Calculated properties

With optPBE-vdW, we obtain for the (10-10) surface of MgSc2Hf (space group R-3m) (9.2 Å film) (remark: doubtful: it includes the strain energy of another functional's geometry) a surface formation energy of 1.3 J/m².

With GGA-PBEsol, we obtain for a neutral O$_{\mathrm{i}}$ center in rhombohedral Sc$_2$In$_2$S (space group R-3m) (simulation box of 35 atoms) a DOS near E$_F$ (about ±0.4 eV) of 0.565 states/eV per atom.